Calculated properties

With r2SCAN ΔSCF on r2SCAN+rVV10 geometries, we obtain for an N atom (in C3H8N; bonded to 2 C, and to Si of the surface; accepting an H bond from O) of reacted Hf(NEtMe)4 (split into C6H16HfN2 (on O and Si) and 2 × C3H8N (on Si)) on dried a-SiO2 with strained, exposed Si atoms and 1.4 free OH groups per nm² (coverage 0.69 per nm²) (remark: not checked against measurements; one small patch, and a learned potential made the glass; the surface is metastable, as it has a lower form; other products may be lower) an EB(N 1s) − EB(N 1s of N bonded to 2 C and one Hf in gaseous TEMAH) of 1.33 eV, a N 1s binding energy shift excluding final-state screening, with respect to N bonded to 2 C and Hf in gas-phase TEMAHf of 1.55 eV and a contribution of final-state effects to the N 1s XPS shift relative to nitrogen bonded to 2 C and Hf in gaseous tetrakis(ethylmethylamido)hafnium of -0.22 eV.